{"formula": "monoclinic Sn₃TaSe₅Te₃", "sg": "Pm, No. 6", "xc": "PBE+D3(BJ)", "⟨dNN⟩ (Sn site, 6-fold coordination) [Å]": 2.955}
{"formula": "monoclinic MoSnCl₄", "sg": "P2/m, No. 10", "xc": "rev-vdW-DF2", "⟨dNN⟩ (Sn site, 6-fold coordination) [Å]": 3.086}
{"formula": "monoclinic ordered Sn₀.₅Si₀.₅O₂", "sg": "P2₁/c, No. 14", "xc": "PBEsol", "⟨dNN⟩ (Sn site, 6-fold coordination) [Å]": 2.048}
{"formula": "monoclinic Sn₄SSe₄Te₃", "sg": "Pm, No. 6", "xc": "rVV10", "⟨dNN⟩ (Sn site, 6-fold coordination) [Å]": 3.066}
{"formula": "monoclinic TaSnSe₂Te₂", "sg": "Cm, No. 8", "xc": "PBE+D3(BJ)", "⟨dNN⟩ (Sn site, 6-fold coordination) [Å]": 2.884}
{"formula": "SnZnO2", "sg": "C2/m", "xc": "r2SCAN", "⟨dNN⟩ (Sn site, 6-fold coordination) [Å]": 2.579}
{"formula": "monoclinic Zr₃SnS₂Se₆", "sg": "Pm, No. 6", "xc": "PBE+D3(BJ)", "⟨dNN⟩ (Sn site, 6-fold coordination) [Å]": 2.688}
{"formula": "Sn7Se6Te", "sg": "C2/m", "xc": "PBEsol", "⟨dNN⟩ (Sn site, 6-fold coordination) [Å]": 3.000}
{"formula": "monoclinic MoSn₃Se₆Te₂", "sg": "Pm, No. 6", "xc": "rev-vdW-DF2", "⟨dNN⟩ (Sn site, 6-fold coordination) [Å]": 2.851}
{"formula": "TaSnSe4", "sg": "P2/m", "xc": "rev-vdW-DF2", "⟨dNN⟩ (Sn site, 6-fold coordination) [Å]": 2.787}
{"formula": "monoclinic ordered SnS₀.₄Se₀.₆", "sg": "C2/m, No. 12", "xc": "PBEsol", "⟨dNN⟩ (Sn site, 6-fold coordination) [Å]": 2.935}